Computed values

r2SCAN meta-GGA gives ThCoGa (space group C2/m) a magnetization M of 0.00 μB per atom.